First-principles data

CdZn6Se3Te4 (R3m, No. 160) / DFT-PBEsol (remark: doubtful: it relaxed to a cell whose proportions differ from the given one's by over 8%) / calculated occupied-unoccupied gap 0.091 eV
open-framework Si (Si24) (Cmcm, No. 63), substitutional niobium (Nb_Si) (site 2 of 3), 1 of 36 replaced / DFT-PBEsol / calculated occupied-unoccupied gap 0.000 eV
VInF3 (Pm-3m, No. 221), molybdenum on the vanadium site (Mo_V), 1 of 6 replaced / SOGGA / calculated occupied-unoccupied gap 0.000 eV
B8N3P4As (Pmm2), substitutional Zn impurity at the B site (site 1 of 6), Zn doping level: 6.25% / r²SCAN+D4 / calculated occupied-unoccupied gap 0.000 eV
SnGe2C (P-6m2, No. 187), neutral vacancy on the tin sublattice (V_Sn), 32 atoms/cell / GAM (remark: doubtful: the moment doesn't fit the electron count, so bands are partly filled on this k-mesh) / calculated occupied-unoccupied gap 0.000 eV
MoSCl3 (P-1, No. 2), phosphorus on the sulfur site (P_S), 1 of 8 replaced / HSE06+D3(BJ) / calculated occupied-unoccupied gap 1.415 eV / net spin magnetization integrated over the cell 7 μB / max. atomic spin moment m_s 1.031 μB
Pb4SeTe3 (Pmmm, No. 47), gallium on the lead site (Ga_Pb) (site 2 of 3), 1 of 16 replaced / optB86b-vdW / calculated occupied-unoccupied gap 0.000 eV
GeS2 (I-42d, No. 122), tungsten on the germanium site (W_Ge), 1 of 10 replaced / r²SCAN0 / calculated occupied-unoccupied gap 2.268 eV
Rb2SiS3 (C2/m, No. 12), boron on the silicon site (B_Si), 1 of 6 replaced / DFT-PBEsol / calculated occupied-unoccupied gap 0.668 eV
BaCu4Se3 (Cmcm), As substituting for Se (6-fold site), 1 in 12 / N12 / calculated occupied-unoccupied gap 0.000 eV
AgCuZnSnSe4 (I-4, No. 82) / r²SCANh / calculated occupied-unoccupied gap 0.758 eV
Na2TlAs (P21/m, No. 11), lithium on the sodium site (Li_Na) (next to 4 As, 5 Na and 3 Tl), 1 of 24 replaced / DFT (LDA) / calculated occupied-unoccupied gap 0.097 eV
K2Cu3Ge5O14 (P-1, No. 2), indium on the germanium site (In_Ge) (site 3 of 3), 1 of 5 replaced / HSEsol / calculated occupied-unoccupied gap 0.912 eV / net spin magnetization integrated over the cell 2 μB / max. atomic spin moment m_s 0.722 μB
trirutile Ta2VO6, titanium on the tantalum site (Ti_Ta), 1 of 8 replaced / DFT-PBEsol (remark: not the ground state) / calculated occupied-unoccupied gap 0.000 eV
stannite Cu2CdSnS4 (I-42m) / evGW@r²SCAN / calculated occupied-unoccupied gap 0.231 eV
SrCaPt (F-43m, No. 216), neutral vacancy on the platinum sublattice (V_Pt), 48 atoms/cell / DFT (LDA) / calculated occupied-unoccupied gap 0.000 eV